Computed values

decomposition of adsorbed Ir(C₂H₄)F₅ to adsorbed IrF₅ and adsorbed C₂H₄ on Al/Ir-terminated IrAl(110) was studied in harmonic transition-state theory on rev-vdW-DF2 (remark: this method missed its lab check on barriers; only an estimate, as no saddle converged), where its log₁₀ of the forward rate constant kf (s⁻¹) at 200 °C equals 10.6, its log₁₀ of the forward rate constant kf (s⁻¹) at 300 °C equals 11.3, its log₁₀ of the forward rate constant kf (s⁻¹) at 400 °C equals 11.8 and its log10 of the reverse rate constant in s⁻¹ at 300 °C, per site at unit coverages equals 1.0.
Within HSE06 on r2SCAN+rVV10 geometries, Zr_Ga at the 180° (213̄0) domain wall in wurtzite GaN (IDB* inversion domain boundary, kinks every 2½ unit cells, wall step by motion of these kinks, defect charge +1, 1 defect per 87 Å² of wall) (remark: not checked against measurements; uncorrected for its images' field, which can attract the wall) is found to have a migration barrier for the domain-wall step through the defect, easier direction of 0.773 eV, a ΔE‡ of the domain-wall step through the defect, harder direction of 0.778 eV, an Ea for domain-wall motion past the defect (overall, easy direction) of 1.276 eV and an overall activation energy for the domain wall to cross the defect, harder direction of 1.302 eV.
Within r2SCAN+rVV10, the clean Ir(100) surface after uptake of 20.4 H atoms/nm² (1.18 nm² surface cell) (remark: from a provisional projection) is found to have a mean H-Ir ICOHP for added H bonded to 2 Ir of -2.20 eV and an ICOBI bond index of the H–Ir bonds, averaged over added H with Ir coordination number 2 of 0.31.
A surface O atom (bonded to 3 Al, and to Hf of the adsorbate; 1.7 Å below the adsorbate-free surface's top heavy atom) beside intact adsorbed HfBr4 on amorphous Al2O3 with 7.2 OH per nm² (coverage 0.90 per nm²) was studied in r2SCAN ΔSCF on r2SCAN+rVV10 geometries (remark: its lab check passed, but had no case like this; one small patch, and a learned potential made the glass; the surface is metastable, as it has a lower form; a bond of the surface opens), where its binding energy Eb of the oxygen 1s level with respect to the vacuum level of the surface without adsorbates (calibrated to one measured line) equals 535.93 eV, its EB(O 1s) − EB(substrate O 1s) equals -0.10 eV, its initial-state term of ΔEB(O 1s) relative to the substrate line equals 0.17 eV and its ΔBE_final(O 1s) vs. substrate peak equals -0.27 eV.